Within MACE-MPA-0 (machine-learned potential), TiMoN$_{2}$ (P-3m1, #164) (remark: without LO-TO splitting) is found to have a highest zone-center phonon frequency of 547 cm⁻¹. Within PET-MAD-S 1.6 (machine-learned potential), In$_{4}$P$_{3}$As (Cm, #8) (remark: without LO-TO splitting) is found to have a highest zone-center phonon frequency of 314 cm⁻¹. La$_{2}$Cu$_{2}$Cd (Cmmm, #65) was studied in SevenNet-l3i5 (machine-learned potential) (remark: without LO-TO splitting), where its highest zone-center phonon frequency equals 165 cm⁻¹. Within SevenNet-0 (machine-learned potential), Mn$_{2}$SbBi (P-6m2, #187) (remark: without LO-TO splitting) is found to have a highest zone-center phonon frequency of 213 cm⁻¹.